{"compound": "rhombohedral silicon oxide phosphate", "space_group": "R-3", "method": "r2SCAN", "vib. free energy (50 K) [meV/atom]": 109, "vib. free energy (100 K) [meV/atom]": 108, "vib. free energy (200 K) [meV/atom]": 104, "vib. free energy (298 K) [meV/atom]": 94, "vib. free energy (600 K) [meV/atom]": 37, "vib. free energy (1000 K) [meV/atom]": -88}
{"compound": "tetragonal Co2 Hf1 Si2", "space_group": "I4/mmm", "method": "r2SCAN", "vib. free energy (50 K) [meV/atom]": 51, "vib. free energy (100 K) [meV/atom]": 49, "vib. free energy (200 K) [meV/atom]": 38, "vib. free energy (298 K) [meV/atom]": 18, "vib. free energy (600 K) [meV/atom]": -83, "vib. free energy (1000 K) [meV/atom]": -274}